Crystal, Case, Theory, Remark, Initial-state Ga 1s core-level shift (CLS) from the mean Ga binding energy in the defect-free film [eV], "Ga 1s BE shift (initial state only, same atom, defective minus pristine) [eV]"
a-Ga2O3, "Ga atom (neighbours O at 1.76, 1.83, 1.86 and 1.90 Å; nearest metal Ga at 2.71 Å; 3.0 Å from the defect) at an O vacancy (charge +2; the missing O was bonded to 3 Ga; nearest metals Ga at 2.1 Å, Ga at 2.4 Å, Ga at 3.0 Å, Ga at 3.2 Å and Ga at 3.5 Å)", DFT-r2SCAN, "not checked against measurements; a learned potential made the glass; the structure isn't a minimum in HSE06; includes a lasting rearrangement of the glass; without the cell's charged background, about 0.2 eV higher per unit of positive charge; with the core hole its sign may differ", 0.36, 0.43
a-InGaZnO4 at a low density of 4.75 g/cm³, "Ga atom (neighbours O at 1.80, 1.81, 1.84 and 1.88 Å; nearest metal In at 2.99 Å; 2.21 Å from the defect) at an O vacancy (charge +2; the missing O was bonded to 3 In and 1 Ga; nearest metals In at 2.0 Å, Ga at 2.2 Å, In at 2.4 Å, In at 2.8 Å and Zn at 3.5 Å)", DFT-r2SCAN, "not checked against measurements; a learned potential made the glass; without the cell's charged background, about 0.2 eV higher per unit of positive charge; with the core hole its sign may differ", -0.45, -0.47
non-crystalline Ga-Zn oxide of metal composition Ga:Zn = 1:2, "Ga atom (neighbours O at 1.84, 1.87 and 1.93 Å; H at 1.55 Å; nearest metal Zn at 3.15 Å; 1.55 Å from the defect) at an O vacancy holding one H (charge -1; as H on metal; the missing O was bonded to 2 Ga and 2 Zn; nearest metals Ga at 1.8 Å, Zn at 2.6 Å, Zn at 2.8 Å, Zn at 3.3 Å and Zn at 3.4 Å)", DFT-r2SCAN, "not checked against measurements; a learned potential made the glass; metals trap two of the electrons, and in HSE06 such forms are almost never as stable as charge +1; includes a lasting rearrangement of the glass; without the cell's charged background, about 0.2 eV higher per unit of positive charge; with the core hole its sign may differ", 0.15, -0.43
non-crystalline Ga-Zn oxide of metal composition Ga:Zn = 1:1, "Ga atom (bonded to 4 O; 3.18 Å from the defect) at interstitial H (charge +1; as a hydroxyl; nearest metals Ga at 2.2 Å, Zn at 2.4 Å, Zn at 2.5 Å, Zn at 2.6 Å and Ga at 2.7 Å)", DFT-r2SCAN, "not checked against measurements; a learned potential made the glass; without the cell's charged background, about 0.2 eV higher per unit of positive charge; with the core hole its sign may differ", 0.37, 0.01
amorphous 1:3:6 indium-gallium-zinc oxide, "Ga atom (with a share of the trapped electrons; neighbours O at 1.82, 1.85 and 1.91 Å; nearest metal Zn at 2.59 Å; 1.65 Å from the defect) at an O vacancy (charge 0; the missing O was bonded to 2 Ga and 2 Zn; nearest metals Ga at 1.4 Å, Ga at 1.6 Å, Zn at 2.1 Å, Zn at 2.5 Å and Zn at 3.3 Å)", DFT-r2SCAN, not checked against measurements; a learned potential made the glass; with the core hole its sign may differ, -0.02, 0.15
amorphous In-Ga-Zn oxide (In:Ga:Zn = 1:3:2), "Ga atom (bonded to 5 O; to 4 O without the defect; 3.24 Å from the defect) at an O vacancy holding one H (charge +1; as H on metal; the missing O was bonded to 1 In and 2 Ga; nearest metals Ga at 1.8 Å, In at 2.1 Å, Ga at 2.8 Å, Ga at 3.2 Å and Ga at 3.2 Å)", DFT-r2SCAN, "not checked against measurements; a learned potential made the glass; without the cell's charged background, about 0.2 eV higher per unit of positive charge; with the core hole its sign may differ", 0.10, 0.10
amorphous 1:2:1 indium-gallium-zinc oxide, "Ga atom (bonded to 4 O; 2.38 Å from the defect) at an O vacancy (charge 0; the missing O was bonded to 3 Ga; nearest metals Ga at 1.6 Å, Ga at 1.6 Å, Ga at 2.4 Å, Ga at 3.2 Å and Zn at 3.4 Å)", DFT-r2SCAN, not checked against measurements; a learned potential made the glass; with the core hole its sign may differ, 0.69, 0.31
non-crystalline In-Ga oxide of metal composition In:Ga = 1:2, "Ga atom (bonded to 4 O; 2.62 Å from the defect) at interstitial H (charge +1; as a hydroxyl; nearest metals Ga at 2.4 Å, In at 2.5 Å, Ga at 2.6 Å, In at 2.7 Å and Ga at 2.8 Å)", DFT-r2SCAN, "not checked against measurements; a learned potential made the glass; without the cell's charged background, about 0.2 eV higher per unit of positive charge; with the core hole its sign may differ", -0.38, 0.05
non-crystalline Ga-Zn oxide of metal composition Ga:Zn = 1:5, "Ga atom (bonded to 4 O; 2.80 Å from the defect) at interstitial H (charge +1; as a hydroxyl; nearest metals Zn at 2.4 Å, Zn at 2.5 Å, Zn at 2.5 Å, Zn at 2.6 Å and Zn at 2.6 Å)", DFT-r2SCAN, "not checked against measurements; a learned potential made the glass; without the cell's charged background, about 0.2 eV higher per unit of positive charge; with the core hole its sign may differ", 0.00, -0.03
amorphous 1:1:2 indium-gallium-zinc oxide, "Ga atom (bonded to 4 O; 3.40 Å from the defect) at an O vacancy (charge +2; the missing O was bonded to 1 In and 2 Ga; nearest metals In at 2.2 Å, Ga at 3.0 Å, Ga at 3.0 Å, Zn at 3.1 Å and Ga at 3.4 Å)", DFT-r2SCAN, "not checked against measurements; a learned potential made the glass; without the cell's charged background, about 0.2 eV higher per unit of positive charge; with the core hole its sign may differ", 0.08, 0.04
amorphous In-Ga-Zn oxide (In:Ga:Zn = 2:1:2), "Ga atom (bonded to 4 O; 3.71 Å from the defect) at interstitial H (charge -1; as a hydroxyl; nearest metals Zn at 2.3 Å, Ga at 2.5 Å, Ga at 2.5 Å, Zn at 2.6 Å and Zn at 2.8 Å)", DFT-r2SCAN, "not checked against measurements; a learned potential made the glass; metals trap two of the electrons, and in HSE06 such forms are almost never as stable as charge +1; without the cell's charged background, about 0.2 eV higher per unit of positive charge; with the core hole its sign may differ", 0.12, -0.18
amorphous 2:1:1 indium-gallium-zinc oxide, "Ga atom (bonded to 5 O; to 4 O without the defect; 2.62 Å from the defect) at interstitial H (charge +1; as a hydroxyl; nearest metals In at 2.6 Å, Ga at 2.6 Å, In at 2.6 Å, Ga at 2.6 Å and In at 2.9 Å)", DFT-r2SCAN, "not checked against measurements; a learned potential made the glass; includes a lasting rearrangement of the glass; without the cell's charged background, about 0.2 eV higher per unit of positive charge; with the core hole its sign may differ", 0.21, 0.00
non-crystalline Ga-Zn oxide of metal composition Ga:Zn = 2:1, "Ga atom (bonded to 4 O; 3.57 Å from the defect) at an O vacancy (charge +2; the missing O was bonded to 3 Ga; nearest metals Ga at 2.0 Å, Ga at 2.2 Å, Ga at 2.4 Å, Zn at 3.1 Å and Ga at 3.1 Å)", DFT-r2SCAN, "not checked against measurements; a learned potential made the glass; without the cell's charged background, about 0.2 eV higher per unit of positive charge; with the core hole its sign may differ", 0.97, 0.41
non-crystalline In-Ga oxide of metal composition In:Ga = 1:1, "Ga atom (bonded to 6 O; 3.94 Å from the defect) at an O vacancy holding one H (charge +1; as H on metal; the missing O was bonded to 3 In and 1 Ga; nearest metals Ga at 1.9 Å, In at 2.2 Å, In at 2.5 Å, In at 2.8 Å and In at 3.2 Å)", DFT-r2SCAN, "not checked against measurements; a learned potential made the glass; without the cell's charged background, about 0.2 eV higher per unit of positive charge; with the core hole its sign may differ", 0.26, -0.02
amorphous In-Ga oxide (In:Ga = 3:1), "Ga atom (bonded to 4 O; 3.90 Å from the defect) at an O vacancy holding one H (charge -1; as H on metal; the missing O was bonded to 3 In and 1 Ga; nearest metals Ga at 1.3 Å, In at 1.7 Å, In at 2.6 Å, In at 2.6 Å and In at 3.7 Å)", DFT-r2SCAN, "not checked against measurements; a learned potential made the glass; metals trap two of the electrons, and in HSE06 such forms are almost never as stable as charge +1; without the cell's charged background, about 0.2 eV higher per unit of positive charge; with the core hole its sign may differ", 0.41, 0.05
non-crystalline In-Ga oxide of metal composition In:Ga = 1:5, "Ga atom (bonded to 4 O; 3.65 Å from the defect) at an O vacancy holding one H (charge -1; as H on metal; the missing O was bonded to 3 Ga; nearest metals Ga at 2.1 Å, Ga at 2.2 Å, Ga at 2.3 Å, Ga at 3.1 Å and Ga at 3.7 Å)", DFT-r2SCAN, "not checked against measurements; a learned potential made the glass; metals trap two of the electrons, and in HSE06 such forms are almost never as stable as charge +1; includes a lasting rearrangement of the glass; without the cell's charged background, about 0.2 eV higher per unit of positive charge; with the core hole its sign may differ", -0.18, -0.29
amorphous In-Ga-Zn oxide (In:Ga:Zn = 4:2:3), "Ga atom (bonded to 4 O; 2.48 Å from the defect) at interstitial H (charge -1; as a hydroxyl; nearest metals Zn at 2.4 Å, Zn at 2.4 Å, Ga at 2.5 Å, Zn at 2.6 Å and Ga at 2.8 Å)", DFT-r2SCAN, "not checked against measurements; a learned potential made the glass; it may ionize in a larger cell; metals trap two of the electrons, and in HSE06 such forms are almost never as stable as charge +1; without the cell's charged background, about 0.2 eV higher per unit of positive charge; with the core hole its sign may differ", -0.24, 0.02
amorphous 5:1:6 indium-gallium-zinc oxide, "Ga atom (bonded to 4 O; 3.63 Å from the defect) at interstitial H (charge -1; as H on metal; nearest metals Zn at 1.6 Å, Zn at 1.7 Å, In at 2.7 Å, In at 3.4 Å and Ga at 3.6 Å)", DFT-r2SCAN, "not checked against measurements; a learned potential made the glass; usually not the lowest form at this charge; includes a lasting rearrangement of the glass; without the cell's charged background, about 0.2 eV higher per unit of positive charge; with the core hole its sign may differ", -0.37, -0.19
amorphous 2:2:1 indium-gallium-zinc oxide, "Ga atom (bonded to 4 O; to 5 O without the defect; 3.85 Å from the defect) at interstitial H (charge +1; as a hydroxyl; nearest metals Ga at 2.3 Å, Ga at 2.4 Å, Ga at 2.6 Å, Zn at 2.7 Å and In at 2.7 Å)", DFT-r2SCAN, "not checked against measurements; a learned potential made the glass; without the cell's charged background, about 0.2 eV higher per unit of positive charge; with the core hole its sign may differ", 0.30, 0.11
amorphous 4:1:1 indium-gallium-zinc oxide, "Ga atom (neighbours O at 1.83, 1.84 and 1.91 Å; H at 1.57 Å; nearest metal Ga at 2.98 Å; 1.57 Å from the defect) at an O vacancy holding one H (charge -1; as H on metal; the missing O was bonded to 2 In and 1 Ga; nearest metals In at 1.7 Å, In at 1.8 Å, In at 2.1 Å, In at 3.0 Å and In at 3.6 Å)", DFT-r2SCAN, "not checked against measurements; a learned potential made the glass; it may ionize in a larger cell; metals trap two of the electrons, and in HSE06 such forms are almost never as stable as charge +1; without the cell's charged background, about 0.2 eV higher per unit of positive charge; with the core hole its sign may differ", -0.02, 0.14
amorphous 1:1:4 indium-gallium-zinc oxide, "Ga atom (bonded to 4 O; 2.75 Å from the defect) at interstitial H (charge +1; as a hydroxyl; nearest metals Zn at 2.3 Å, Zn at 2.5 Å, Zn at 2.5 Å, In at 2.6 Å and Ga at 2.7 Å)", DFT-r2SCAN, "not checked against measurements; a learned potential made the glass; without the cell's charged background, about 0.2 eV higher per unit of positive charge; with the core hole its sign may differ", 0.12, 0.06